According to r2SCAN, CuZr3S6 [P31m] has a bulk modulus of 54 GPa.